First-principles data

MACE-MPA-0 (machine-learned potential) run on Cd2Cu5O7 (R3m, No. 160) finished: compression modulus = 113 GPa
HISS run on PdAgNiSn2 (P3m1, No. 156) finished: compression modulus = 116 GPa
rVV10 run on GeIn2Te4 (R-3m, No. 166) finished: compression modulus = 34 GPa
PET-MAD-S 1.6 (machine-learned potential) run on Ca4AsTe2Cl (I4/mmm, No. 139) finished: compression modulus = 36 GPa
MACE-MPA-0 (machine-learned potential) run on W2VC2Si (Amm2, No. 38) finished: compression modulus = 247 GPa
PET-OMAD-S (machine-learned potential) run on Tl2Ga2AlAs5 (I-4m2) finished: compression modulus = 56 GPa
DFT (PBEsol) run on In2Al2Sb3As (R3m) finished: compression modulus = 51 GPa
PET-OMat-S (machine-learned potential) run on Zr4PbGe (Imma, No. 74) finished: compression modulus = 104 GPa